r2SCAN+rVV10 run on amorphous HfO2 with 6.7 OH per nm², reaction O-H* + HfCpCl3 → O-HfCl3* + CpH (HfCpCl3 = trichloro(cyclopentadienyl)hafnium) at a full inhibitor layer of butanethiol (bound by BuSH + OH* → C4H9S* + H2O; 3.3 per nm²), 1.19 nm² cell (remark: an unconfirmed saddle; one patch of a glass that a learned potential made) finished: Bader charge of the reacting O atom at the transition state = -1.26 e, Bader charge of the reacting H atom at the transition state = 0.43 e, Bader charge of the reacting Hf atom at the transition state = 2.48 e, Bader charge of the reacting C atom at the transition state = -0.23 e